[DFT-HSE06] O dangling bond (backed by one Si) with added OH near the interface of SiO2 on Si0.75Ge0.25(001) strained to Si, in the amorphous SiO2, 5.4 Å away from interface 1 (remark: one site in one model; the site was built around H, so may be tight; a lower structure may be missing; not checked against measurements): ΔE_pass vs. O2 and H2 molecules, Fermi level at the Si0.75Ge0.25 midgap (exothermic < 0) = -0.91 eV, defect passivation reaction energy from H2O evolving 1/2 H2, exothermic negative, EF at midgap of Si0.75Ge0.25 = 1.71 eV
[HISS] regular Si-Si bond with added OH near the interface of Si4O5N2 on Si(001), 1.0 Å from interface 1 on the Si side (remark: one site in one model; a lower structure may be missing; not checked against measurements): ΔE of passivation with O2 and H2 molecular references at EF = E_midgap(Si), negative = exothermic = -3.83 eV, passivation energy with H2O, releasing 1/2 H2 (negative if exothermic, Fermi level at Si midgap) = -1.08 eV